Simulation summary

compound  symmetry  case  functional  remark  initial-state Si 2p core-level binding-energy shift relative to the perfect crystal, averaged over 11 atoms 3.1 Å from the defect center [eV]
4H-SiC  P63mc  Tc at the Si position, 4H, q = -1, Si site (4 × C at 1.89–1.90 Å)  DFT (r2SCAN)  such values missed their lab check; the frozen core may make Si's shifts 10 to 20% too large  -0.49